First-principles data

Calculations on Sn2TiHfO8 (Imm2, No. 44) with MACE-MPA-0+D3(BJ) (machine-learned potential) yield a transverse elastic wave velocity in the polycrystal of 3.626 km/s and a Debye temperature Θ_D from the average sound velocity of 527.0 K. With AM05, we obtain for ZrHfC2 (R-3m, No. 166) a N(E) within ~0.4 eV of E_F of 0.141 states/eV per atom. Calculations on the dicalcium nitride (11-20) surface (R-3m, No. 166) (3.6 Å thin film) with PBEsol yield an E_surf of 0.7 J/m^2. Calculations on the Zn2ScTe3H (11-20) surface (P-6m2, No. 187) (3.9 Å thin film) with SevenNet-l3i5 (machine-learned potential) yield an E_surf of -0.1 J/m^2.